DFT results

When orthorhombic BaMgLaBiO5 in Imm2 is calculated with r2SCAN meta-GGA (remark: doubtful: the cell and its end members may not have kept one structure), the excess enthalpy over a mechanical mixture of Immm BaMgLa2O5 and Immm BaMgBi2O5 is -8.498 meV atom⁻¹.